Within HSE06, interstitial H near the interface of SiO2 on relaxed Si0.25Ge0.75(001) (0.6 Å into the Si0.25Ge0.75 from interface 2, 2 Si neighbours at charge +1, 1 Si at charge -1) (remark: one site in one model; its rebonding leaves an atom further out short of a bond; this method missed its lab check; includes rebonding) is found to have a ΔQ between the relaxed geometries of charge states +1 and -1 of 9.2 amu^½ Å. An O atom (neighbours Ga at 1.83 Å (which has 4 O), Ga at 1.84 Å (4 O), Zn at 2.13 Å (4 O); 3.5 Å from the defect) at an O vacancy (charge +2; the missing O was bonded to 1 Ga and 2 Zn; nearest metals Ga at 1.9 Å, Zn at 2.6 Å, Zn at 3.0 Å, Ga at 3.0 Å and Zn at 3.6 Å) in amorphous GaZnO_x (Ga/Zn = 1/2) (1 eV broadening, energies calibrated against the measured ZnO peak) was studied in r2SCAN with half a core hole (remark: not checked against measurements; a learned potential made the glass), where its X-ray absorption cross-section σ at O K-edge peak 1 of 2 equals 1.19 Mb and its O K-edge XANES peak height (absolute cross section, 2nd of 2 peaks) equals 0.68 Mb. An O atom (bonded to 3 In; 3.88 Å from the defect) at an O vacancy holding one H (charge +1; as H on metal; the missing O was bonded to 4 In; nearest metals In at 2.1 Å, In at 2.1 Å, In at 2.4 Å, In at 2.5 Å and Ga at 3.4 Å) in amorphous InGaO_x (In/Ga = 2/1) was studied in HSE06 on r2SCAN geometries (remark: such values missed their lab check; a learned potential made the glass), where its ¹⁷O quadrupole coupling constant (C_Q) equals 4.60 MHz. The etch step (*O)3SiF + HF(g) + HF(g) → (*O)2SiF2 + *OH + HF(g) (HF breaking the Si-O back bond, with a second HF as the proton's relay) on OH-terminated a-SiO2, 4.1 OH/nm² (initial bond lengths at one Si site: Si–F 1.59 Å, Si–O 1.60, 1.62, 1.63 Å, cell area 1.45 nm²) was studied in rev-vdW-DF2//r2SCAN+rVV10 (remark: not checked against measurements; a better way to the gas may need less; one patch of a glass that a learned potential made; one site of one small amorphous model; the reference surface relaxed to a lower form; the surface is metastable, as it has a lower form), where its E_des(product) equals 0.43 eV. A freestanding 0.43-nm-diameter nanowire oriented along the [110] direction of HfN (hafnium mononitride) in Fm-3m, no. 225 (4 atoms/cell, cell formula Hf2N2) was studied in PBEsol on rescaled r2SCAN geometries (remark: this method missed its lab check on elements' work functions; counted from a Fermi level inside its gap), where its work function equals 3.67 eV. Within PBEsol on rescaled r2SCAN geometries, a free-standing (001) nanofilm (thickness 1.14 nm) of TaP (tantalum phosphide) in I41md, no. 109 (8 atomic layers thick, inequivalent surfaces, Ta-terminated top covered by an ordered hydrogen overlayer at 9 atoms nm⁻²) (remark: not checked against measurements) is found to have an adsorption energy per H atom relative to ½ H2 (negative = bound, no ZPE) of -1.15 eV. a single Bi adatom at an A step (with a square microfacet) of Ag(111) was studied in RPBE (remark: the same calculation in r2SCAN+rVV10 missed its lab check on barriers), where its terrace migration energy for hopping, upper terrace equals 0.054 eV, its barrier to adatom hopping along the ascending step edge, on the lower terrace side equals 0.305 eV, its energy barrier for an adatom at the upper step edge to hop down to the lower terrace equals 0.563 eV, its ESB for a descending hop (descent transition state relative to terrace transition state) equals 0.417 eV, its step-descent barrier by exchange, from the upper step edge equals 0.069 eV and its ESB for descent by exchange (descent transition state relative to terrace transition state) equals -0.077 eV. Within PBEsol ΔSCF on r2SCAN+rVV10 geometries, a C atom (bonded to 3 H and N; one of 4 alike) of intact adsorbed W(NtBu)2(NMe2)2 on bare β-Si3N4 (0001) surface (at a coverage of 0.67/nm²) (remark: its lab check passed, but had no case like this; the surface is metastable, as it has a lower form; partly dissociated, with a bond stretched by over 18%) is found to have a C 1s BE (vs. E_vac of the adsorbate-free surface, one-point calibration to experiment) of 290.99 eV. the reaction cyclo[CCHCHCHCH]* → CHCHCHCHC* on Si/Ti-terminated C54-TiSi2(131) (axes a < b < c) was studied in optB88-vdW//rev-vdW-DF2 (remark: the same calculation in rev-vdW-DF2 missed its lab check), where its energy barrier for the surface reaction from the adsorbed initial state equals 1.72 eV. Within harmonic transition-state theory on rev-vdW-DF2, the step TiBr4* + Al* → TiBr3* + AlBr* on Al-terminated Al3Ti(110) at a pre-existing Al coverage of 17.1 per nm² (cell cross-section 1.4 nm^2) (remark: this method missed its lab check on clean surfaces' barriers; the surface itself rearranges; the layer rearranges into a higher form than its reference, and a lower one may exist; the path may rise further; only an estimate, as no saddle converged; may be too fast, as any rise to the separated fragments isn't counted) is found to have a 200 °C forward rate constant per site at unit coverages, log10(k/s⁻¹) of 10.1, a 300 °C forward rate constant per site at unit coverages, log10(k/s⁻¹) of 10.5 and a 400 °C forward rate constant per site at unit coverages, log10(k/s⁻¹) of 10.8. The band of the bend of SiH bonded to Ge and two Si (2 modes per cell) at the reacting site after the step SiH3CH3(g) → SiH2CH3* + H* (at two bonded surface atoms (bare Ge and bare Ge)) on otherwise H-covered Si(110) (1.3 nm² cell) was studied in PBEsol (remark: not checked against measurements; the product may have lower forms; rough, from few k-points), where its IIR per cell (in-plane, x + y) equals 530 km/mol. Within detailed balance with unit sticking on rev-vdW-DF2, Ru(chd)(CO)3 adsorbed on Al/Ru-terminated RuAl(110) (chd: 1,3-cyclohexadiene) (remark: this method missed its lab check on binding energies) is found to have a common logarithm of the desorption rate coefficient k_des in s⁻¹ at 200 °C of -19.5, a common logarithm of the desorption rate coefficient k_des in s⁻¹ at 300 °C of -12.5 and a common logarithm of the desorption rate coefficient k_des in s⁻¹ at 400 °C of -7.6.